At the HSEsol level, BiSc$_7$In$_8$Se$_{16}$ (C2/m) shows a D$_{calc}$ of 5.59 g/cm^3 and an energy above the convex hull of competing phases of 80 meV atom⁻¹.
According to r²SCAN+rVV10, Ag$_2$MgGeTe$_4$ (I$\bar{4}$2m) has a D$_{calc}$ of 5.43 g/cm^3, an energy above the convex hull of competing phases of 37 meV atom⁻¹ and a cohesive energy per atom of 3.06 eV atom⁻¹.
According to r²SCAN+rVV10, half-Heusler ZrNiSn (F-43m) has a D$_{calc}$ of 7.88 g/cm^3, an energy above the convex hull of competing phases of -191 meV atom⁻¹ and a cohesive energy per atom of 5.56 eV atom⁻¹. Experiment gives it a density of 7.81 g/cm³ (MgAgAs type, X-ray density, X-ray powder diffraction).
At the DFT-r2SCAN level, Cd$_{31}$FeO$_{16}$Te$_{16}$ (C2) shows a D$_{calc}$ of 6.42 g/cm^3, an energy above the convex hull of competing phases of 138 meV atom⁻¹ and a cohesive energy per atom of 2.65 eV atom⁻¹.
At the DFT-r2SCAN level, rhenium triboride (P$\bar{6}$m2) shows a D$_{calc}$ of 10.81 g/cm^3, an energy above the convex hull of competing phases of 28 meV atom⁻¹, a cohesive energy per atom of 6.79 eV atom⁻¹ and a Fermi-level density of states of 0.15 per eV per atom.
According to r²SCAN+U, Ni3Mo2O8(TeO3) (C2/m) has a D$_{calc}$ of 5.40 g/cm^3 and an energy above the convex hull of competing phases of -4 meV atom⁻¹.
At the r²SCAN+rVV10 level, Sc$_3$InS (Pnma) shows a D$_{calc}$ of 4.35 g/cm^3, an energy above the convex hull of competing phases of 83 meV atom⁻¹, a cohesive energy per atom of 4.75 eV atom⁻¹ and a Fermi-level density of states of 0.73 per eV per atom.
At the r²SCAN+U level, Ti$_6$Nb$_{17}$MoO$_{36}$ (P1) shows a D$_{calc}$ of 5.37 g/cm^3 and an energy above the convex hull of competing phases of 21 meV atom⁻¹.
According to DFT-r2SCAN, Cu$_2$BeGeS$_4$ (I$\bar{4}$2m) has a D$_{calc}$ of 4.08 g/cm^3, an energy above the convex hull of competing phases of 26 meV atom⁻¹ and a cohesive energy per atom of 4.00 eV atom⁻¹.
At the DFT-r2SCAN level, Pd$_{32}$P (Pm$\bar{3}$m) (no spin) shows a D$_{calc}$ of 11.50 g/cm^3, a cohesive energy per atom of 4.12 eV atom⁻¹ and a Fermi-level density of states of 1.866 per eV per atom.
At the DFT-r2SCAN level, BaGaGe (P63/mmc) shows a D$_{calc}$ of 5.55 g/cm^3, an energy above the convex hull of competing phases of -6 meV atom⁻¹, a cohesive energy per atom of 3.56 eV atom⁻¹ and a Fermi-level density of states of 0.45 per eV per atom.
At the DFT-r2SCAN level, ZrTi (Pmma) shows a D$_{calc}$ of 5.62 g/cm^3, an energy above the convex hull of competing phases of 47 meV atom⁻¹ and a Fermi-level density of states of 0.83 per eV per atom.
At the DFT-r2SCAN level, In$_2$GaN$_3$ (Cmc2$_1$) shows a D$_{calc}$ of 6.74 g/cm^3, an energy above the convex hull of competing phases of 13 meV atom⁻¹ and a cohesive energy per atom of 3.94 eV atom⁻¹.
At the DFT-r2SCAN level, CoNiPt2 (P4/mmm) shows a D$_{calc}$ of 15.95 g/cm^3, an energy above the convex hull of competing phases of 7 meV atom⁻¹, a cohesive energy per atom of 5.32 eV atom⁻¹ and a Fermi-level density of states of 0.99 per eV per atom.
According to r²SCAN+U, Li$_9$Mn$_7$O$_{16}$ (P$\bar{1}$) has a D$_{calc}$ of 4.10 g/cm^3 and an energy above the convex hull of competing phases of 29 meV atom⁻¹.
According to r²SCAN+rVV10, Li$_3$TeSe$_3$Cl (R3m) has a D$_{calc}$ of 3.46 g/cm^3, an energy above the convex hull of competing phases of 47 meV atom⁻¹ and a cohesive energy per atom of 3.14 eV atom⁻¹.
According to DFT-r2SCAN, HfWO$_4$ (P2/c) has a D$_{calc}$ of 9.93 g/cm^3, an energy above the convex hull of competing phases of 208 meV atom⁻¹ and a cohesive energy per atom of 7.04 eV atom⁻¹.
According to DFT-r2SCAN, NiPtSi$_2$ (Pmc2$_1$) has a D$_{calc}$ of 9.56 g/cm^3, an energy above the convex hull of competing phases of 8 meV atom⁻¹, a cohesive energy per atom of 5.50 eV atom⁻¹ and a Fermi-level density of states of 0.22 per eV per atom.
According to r²SCAN+rVV10, Cu$_2$AlSe$_3$ (Imm2) has a D$_{calc}$ of 5.17 g/cm^3, an energy above the convex hull of competing phases of -1 meV atom⁻¹, a cohesive energy per atom of 3.91 eV atom⁻¹ and a Fermi-level density of states of 0.52 per eV per atom.
At the DFT-r2SCAN level, W5Pt3 (Cmmm) shows a D$_{calc}$ of 20.24 g/cm^3, an energy above the convex hull of competing phases of 99 meV atom⁻¹, a cohesive energy per atom of 7.21 eV atom⁻¹ and a Fermi-level density of states of 0.57 per eV per atom.
According to r²SCAN+rVV10, GeAs2Te4 (R3m) has a D$_{calc}$ of 6.26 g/cm^3, an energy above the convex hull of competing phases of 14 meV atom⁻¹, a cohesive energy per atom of 2.90 eV atom⁻¹ and a Fermi-level density of states of 0.02 per eV per atom. Experimentally, GeAs2Te4 (trigonal, R-3m) has a density of 6.26 g/cm³ (X-ray density).
At the DFT-r2SCAN level, Pd$_2$Cu$_{13}$ (P$\bar{1}$) shows a D$_{calc}$ of 9.62 g/cm^3, an energy above the convex hull of competing phases of 13 meV atom⁻¹, a cohesive energy per atom of 3.96 eV atom⁻¹ and a Fermi-level density of states of 0.32 per eV per atom.
According to DFT-r2SCAN, barium cobalt orthosilicate (P6$_3$) has a D$_{calc}$ of 4.61 g/cm^3, an energy above the convex hull of competing phases of 35 meV atom⁻¹ and a cohesive energy per atom of 5.88 eV atom⁻¹.
At the DFT-r2SCAN level, MnPt5Si (P4/mmm) shows a D$_{calc}$ of 16.48 g/cm^3, an energy above the convex hull of competing phases of 8 meV atom⁻¹, a cohesive energy per atom of 5.81 eV atom⁻¹ and a Fermi-level density of states of 0.55 per eV per atom.